Computed values

Mn3Ge (Pm-3m) by PBEsol => net spin moment 1.26 Bohr magnetons per atom [experiment: Mn3Ge (D0_22, I4/mmm): saturation moment per atom = 0.23 μB (298 K, composition Mn3.4Ge)]
MnFe2Co (P4mm), (110) facet, d_slab = 6.0 Å by PBE (remark: doubtful) => net spin moment 2.29 Bohr magnetons per atom
EuS (Fm-3m) by LDA => net spin moment 3.44 Bohr magnetons per atom [experiment: saturation moment per atom = 3.48 μB (NaCl type)]
NiCu, (100) thin film, slab thickness ca. 8 Å, Miller indices {111} in the underlying cubic lattice, Pd substitution at the outermost Cu positions by PBEsol (remark: doubtful) => net spin moment 0.29 Bohr magnetons per atom
Ta2NbCr3N6 (P31m) by HSE06 => net spin moment 0.42 Bohr magnetons per atom
LiMnVO4 (Cmcm) by HSEsol (remark: not the ground state) => net spin moment 0.71 Bohr magnetons per atom
1T-CrTe2, ultrathin sheet, 1-layer slab by LDA => net spin moment 0.81 Bohr magnetons per atom
Fe2RhCo (Fm-3m) by PBEsol => net spin moment 2.15 Bohr magnetons per atom